Calculated properties

[r2SCAN+rVV10] hexagonal cadmium sulfide, As substitutional on S (AsS) (remark: this charge state isn't settled): nearest-neighbour As–Cd distance, charge state +1 = 2.61 Å, off-center displacement of As (charge state +1) = 0.03 Å